Calculated properties

At the optB88-vdW//r2SCAN+rVV10 level, the reaction Hf(NMe2)4 → C8H23HfN4* + H* (by C-H scission; Hf(NMe2)4 = tetrakis(dimethylamido)hafnium) at a full inhibitor layer of (tert-butyl)(dimethylamino)dimethylsilane (bound by SiMe2(tBu)(NMe2) → SiC8H20N* + ½ H2; 2.0 per nm²) on bare W(110) (1.48 nm² cell) (remark: not checked against measurements; a product has no bond to the surface, and might desorb; the inhibitors move aside, over an unknown barrier) shows a ΔE, separated reactants → adsorbed products of 1.20 eV.

At the r2SCAN+rVV10 level, the reaction C4H10O3P* + H2O → BuPO3H2 + OH* at a full inhibitor layer of butylphosphonic acid (bound by BuPO3H2 + OH* → PC4H10O3* + H2O; 3.4 per nm²) on amorphous MoO₃ with 4.1 OH/nm² (model of the native oxide on Mo) (supercell area of 1.46 nm²) (remark: this method missed its lab check on layers' densities and losses; one patch of a glass that a learned potential made) shows an E(separated products) − E(separated reactants) of 1.08 eV.

At the RPBE//r2SCAN+rVV10 level, the reaction Co(CO)3(NO) → Co(CO)2(NO)* + CO* on Ru (0001), bare (supercell area of 1.01 nm²) (remark: not checked against measurements) shows a ΔEr for forming the adsorbed products from the non-interacting reactants, with the surface annealed of -1.80 eV.

At the rev-vdW-DF2//r2SCAN+rVV10 level, the reaction Mo(CO)6 → Mo(CO)5* + CO* at a full inhibitor layer of 3-hexyne (bound by hexyne → C6H9* + ½ H2; 3.3 per nm²) on bare Mo(110) (1.54 nm² cell) (remark: not checked against measurements) shows a ΔE, separated reactants → adsorbed products of -0.56 eV.

At the r2SCAN+rVV10 level, the reaction O-[C10H23Si]* + HfCl4 → O-HfCl3* + [C10H23Si]Cl at a full inhibitor layer of (dimethylamino)dimethyl(octyl)silane (bound by SiMe2(nOct)(NMe2) + H* → SiC10H23* + C2H7N; 2.8 per nm²), less one molecule per cell, on amorphous SiO₂ with 4.1 OH/nm² (supercell area of 1.45 nm²) (remark: not checked against measurements; one patch of a glass that a learned potential made; the reference layer relaxed to a lower form; the slab has a lower form) shows a ΔE, separated reactants → adsorbed products of -0.17 eV.

According to ωB97M-V//r2SCAN+rVV10, the reaction O-[C3H9Si]* + InMe3 → O-InMe2* + [C3H9Si]Me (InMe3 = trimethylindium) at a full inhibitor layer of (dimethylamino)trimethylsilane (bound by SiMe3(NMe2) + H* → SiC3H9* + C2H7N; 2.5 per nm²) on amorphous HfO2 with 6.7 OH per nm² (1.19 nm² cell) (remark: not checked against measurements; one patch of a glass that a learned potential made) has a ΔE, separated reactants → adsorbed products of -0.97 eV and an E(separated products) − E(separated reactants) of -0.39 eV.

According to RPBE//r2SCAN+rVV10, the reaction Ru(acac)2(CO)2 → C12H13O6Ru* + H* (by C-H scission; Ru(acac)2(CO)2 = bis(acetylacetonato)dicarbonylruthenium) on Cu (111), bare (supercell area of 1.48 nm²) (remark: not checked against measurements) has a ΔEr for forming the adsorbed products from the non-interacting reactants, with the surface annealed of 2.62 eV.

According to rev-vdW-DF2//r2SCAN+rVV10, the reaction Mo(CO)6 → Mo(CO)5* + CO* on pristine W-terminated WC(0001) surface (supercell area of 0.88 nm²) (remark: not checked against measurements) has a ΔEr for forming the adsorbed products from the non-interacting reactants, with the surface annealed of -5.39 eV.

At the rev-vdW-DF2//r2SCAN+rVV10 level, the reaction O-H* + Mo(cht)(CO)3 → O-Mo(CO)3(cht·H)* (Mo(cht)(CO)3 = tricarbonyl(cycloheptatriene)molybdenum) on hydroxylated m-ZrO₂(-111) slab carrying 4.5 bridging OH per nm² (supercell area of 1.33 nm²) (remark: not checked against measurements) shows a ΔE, separated reactants → adsorbed products of -0.49 eV.

At the rev-vdW-DF2//r2SCAN+rVV10 level, the reaction [C7H8N]* + MoO2Cl2 → Cl* + [C7H8N]MoO2Cl at a full inhibitor layer of p-toluidine (bound by toluidine → C7H8N* + ½ H2; 5.6 per nm²), less one molecule per cell, on clean TiN(100) (supercell area of 1.78 nm²) (remark: not checked against measurements) shows an E(separated products) − E(separated reactants) of -0.12 eV.

According to HSE06-D3(BJ)//r2SCAN+rVV10, the reaction O-[C8H11O2Si]* + MoCl5 → O-MoCl4* + [C8H11O2Si]Cl at a full inhibitor layer of trimethoxy(phenyl)silane (bound by SiPh(OMe)3 + H* → SiC8H11O2* + CH4O; 1.8 per nm²), less one molecule per cell, on amorphous Al₂O₃ with 7.2 OH/nm² (supercell area of 1.11 nm²) (remark: not checked against measurements; one patch of a glass that a learned potential made; the slab has a lower form) has a ΔE, separated reactants → adsorbed products of -2.34 eV and an E(separated products) − E(separated reactants) of -0.44 eV.

According to rev-vdW-DF2//r2SCAN+rVV10, the reaction [C4H10O3P]* + Ru(tmm)(CO)3 → [C4H10O3P]Ru(tmm)(CO)2* + CO (Ru(tmm)(CO)3 = tricarbonyl(trimethylenemethane)ruthenium) at a full inhibitor layer of butylphosphonic acid (bound by BuPO3H2 → PC4H10O3* + ½ H2; 5.4 per nm²), less one molecule per cell, on bare Co(0001) (1.47 nm² cell) (remark: not checked against measurements; other bonds change too) has an E(separated products) − E(separated reactants) of 2.89 eV.